Computed values

| Crystal | Space group | Case | Method | Remark | Result |
|---|---|---|---|---|---|
| tetragonal BaAgGa3 | I-4m2 | lattice parameters set to BaMgGa3 values | AM05 | - | average DOS within approximately ±0.2 eV of the Fermi level 0.434 states/eV per atom |
| trigonal BaLaZn2Ge2 | P-3m1 | - | rMS-RPBEl | - | average DOS within approximately ±0.2 eV of the Fermi level 0.551 states/eV per atom |
| hexagonal LuYPd4Al2 | P-6m2 | - | r2SCAN | - | average DOS within approximately ±0.2 eV of the Fermi level 0.556 states/eV per atom |
| cubic TaAl | P2_13 | - | rMS-RPBEl | - | average DOS within approximately ±0.2 eV of the Fermi level 0.811 states/eV per atom |
| monoclinic InGaB2As3Sb | Cm | - | r2SCAN | - | average DOS within approximately ±0.2 eV of the Fermi level 0.036 states/eV per atom |
| HfV3Ru4 | P4/mmm | - | r2SCAN | - | average DOS within approximately ±0.2 eV of the Fermi level 0.742 states/eV per atom; DOS spin polarization near EF 52.57 %; maximum local spin moment 1.708 Bohr magnetons |
| orthorhombic RuCu | Amm2 | - | PBEsol | - | average DOS within approximately ±0.2 eV of the Fermi level 0.940 states/eV per atom; modulus of rigidity (Hill average) 87.66 GPa; VRH-averaged elastic modulus E 235.2 GPa; orientationally averaged unscreened plasma frequency 3.691 eV; direction-averaged resistivity scaling figure of merit (ρ0λ) 10.13 10⁻¹⁶ Ω m²; polycrystalline Poisson's ratio ν (Hill average) 0.341 |
| tetragonal RhPt | P4/mmm | - | r2SCAN | - | average DOS within approximately ±0.2 eV of the Fermi level 1.704 states/eV per atom; orientationally averaged unscreened plasma frequency 9.130 eV; Drude plasma frequency for light polarized in the basal plane 9.030 eV; free-carrier plasma energy in the c direction 9.327 eV; direction-averaged resistivity scaling figure of merit (ρ0λ) 3.317 10⁻¹⁶ Ω m²; (ρλ)_ab 3.372 10⁻¹⁶ Ω m² |
| CoSn2 | Fm-3m | +1% biaxial strain in the (001) plane | WC | - | average DOS within approximately ±0.2 eV of the Fermi level 0.581 states/eV per atom; average vF 5.575 10⁵ m/s; strain energy per atom 2.309 meV/atom; average in-plane stress (σxx + σyy)/2 (tensile > 0) 1.887 GPa |
| orthorhombic TiNbPtAl3 | Amm2 | - | LDA | - | average DOS within approximately ±0.2 eV of the Fermi level 0.583 states/eV per atom |
| monoclinic Cu2CdPbSTe3 | Cm | - | LDA | - | average DOS within approximately ±0.2 eV of the Fermi level 0.272 states/eV per atom |
| In4BSb5 | Imm2 | - | optB88-vdW | - | average DOS within approximately ±0.2 eV of the Fermi level 0.055 states/eV per atom |
| trigonal TiWCrC3 | P3m1 | - | PBEsol | - | average DOS within approximately ±0.2 eV of the Fermi level 0.553 states/eV per atom; DOS spin polarization near EF 30.09 %; modulus of rigidity (Hill average) 176.4 GPa; VRH-averaged elastic modulus E 442.3 GPa; stiffness matrix element C11 527.9 GPa; stiffness matrix element C12 172.7 GPa |
| tetragonal ordered Hf0.5Ti0.5Ga | P4/mmm | - | r2SCAN | - | average DOS within approximately ±0.2 eV of the Fermi level 0.575 states/eV per atom; average vF 5.477 10⁵ m/s; orientationally averaged unscreened plasma frequency 5.528 eV; Drude plasma frequency for light polarized in the basal plane 5.862 eV; free-carrier plasma energy in the c direction 4.793 eV; direction-averaged resistivity scaling figure of merit (ρ0λ) 9.661 10⁻¹⁶ Ω m² |
| L12 TiPd3 | - | -0.75% equibiaxial strain in (111) | r2SCAN | doubtful: the average over energy may be far from the value at the Fermi level itself, and can even change the other way | average DOS within approximately ±0.2 eV of the Fermi level 0.497 states/eV per atom |
| Ti2WNi | P4/mmm | - | rVV10 | - | average DOS within approximately ±0.2 eV of the Fermi level 0.955 states/eV per atom; average vF 3.257 10⁵ m/s |